| compound | case | method | remark | result |
|---|---|---|---|---|
| bare (110) face of tungsten | reaction WOCl4 → WOCl3* + Cl* at a full inhibitor layer of aniline (bound by aniline → C6H6N* + ½ H2; 2.7 per nm²), less one molecule per cell,, in-plane cell area 1.48 nm², pressure of the gas 10 Pa | transition-state theory on r2SCAN+rVV10 | not checked against measurements; an unconfirmed saddle; with estimated vibrations | log10 of the frequency factor for reaction of the adsorbed molecule in s⁻¹ at 400 °C 13.2; log10(k/s⁻¹) from the adsorbed state at 400 °C 12.4 |
| bare (100) face of TiN | reaction Ru(cymene)(chd) → Ru(chd)* + cymene* (Ru(cymene)(chd) = (1,3-cyclohexadiene)(p-cymene)ruthenium) at a full inhibitor layer of acetic acid (bound by AcOH → C2H3O2* + ½ H2; 5.6 per nm²), in-plane cell area 1.78 nm², pressure of the gas 10 Pa | transition-state theory on r2SCAN+rVV10 | not checked against measurements; a surface atom is drawn up, over an unknown barrier; from a constrained structure, not a true saddle; its electronic state is in doubt; the inhibitors move aside, over an unknown barrier; with estimated vibrations | log10 of the frequency factor for reaction of the adsorbed molecule in s⁻¹ at 250 °C 12.6; log10(k/s⁻¹) from the adsorbed state at 250 °C -46.1 |
| bare (111) face of copper | reaction [C7H8N]* + Ru(EtCp)2 → EtCp* + [C7H8N]Ru(EtCp) (Ru(EtCp)2 = bis(ethylcyclopentadienyl)ruthenium) at a full inhibitor layer of p-toluidine (bound by toluidine → C7H8N* + ½ H2; 4.0 per nm²), in-plane cell area 1.48 nm², pressure of the gas 10 Pa | transition-state theory on r2SCAN+rVV10 | not checked against measurements; a higher saddle may lie on the way; a surface atom is drawn up, over an unknown barrier; an inhibitor lifts off the surface, over an unknown barrier; from a constrained structure, not a true saddle; the products lie above the transition state; with estimated vibrations | log10 of the frequency factor for reaction of the adsorbed molecule in s⁻¹ at 250 °C 13.9; log10(k/s⁻¹) from the adsorbed state at 250 °C -26.7 |
| a-SiO₂ slab with 4.1 surface OH per nm² | reaction O-H* + RuO4 → O-RuO3(OH)* at a full inhibitor layer of (dimethylamino)dimethyl(octyl)silane (bound by SiMe2(nOct)(NMe2) + H* → SiC10H23* + C2H7N; 2.8 per nm²), in-plane cell area 1.45 nm², pressure of the gas 10 Pa | transition-state theory on r2SCAN+rVV10 | not checked against measurements; an unconfirmed saddle; one patch of a glass that a learned potential made; the slab has a lower form; with estimated vibrations | log10 of the frequency factor for reaction of the adsorbed molecule in s⁻¹ at 250 °C 11.2; log10(k/s⁻¹) from the adsorbed state at 250 °C -4.5 |
| a-HfO₂ surface covered with fluorine at 6.7 atoms/nm² | reaction HfCl4 → HfCl4* (between the inhibitors) at a full inhibitor layer of aniline (bound by aniline → aniline*; 3.3 per nm²), less one molecule per cell,, in-plane cell area 1.19 nm², pressure of the gas 10 Pa | transition-state theory on r2SCAN+rVV10 | not checked against measurements; a lower path may exist; from a constrained structure, not a true saddle; one patch of a glass that a learned potential made; the slab has a lower form; the top may be a constrained point on the way into the layer; with estimated vibrations | log10 of the frequency factor for reaction of the adsorbed molecule in s⁻¹ at 250 °C 13.1; log10(k/s⁻¹) from the adsorbed state at 250 °C 6.3 |
| bare (0001) face of ruthenium | reaction [C6H17N2Si]* + CoCp2 → C5H5* + [C6H17N2Si]Co(C5H5)* (CoCp2 = bis(cyclopentadienyl)cobalt) at a full inhibitor layer of bis(dimethylamino)dimethylsilane (bound by SiMe2(NMe2)2 → SiC6H17N2* + ½ H2; 1.9 per nm²), in-plane cell area 1.57 nm², pressure of the gas 10 Pa | transition-state theory on r2SCAN+rVV10 | not checked against measurements; from a constrained structure, not a true saddle; with estimated vibrations | log10 of the frequency factor for reaction of the adsorbed molecule in s⁻¹ at 250 °C 11.7; log10(k/s⁻¹) from the adsorbed state at 250 °C -9.5 |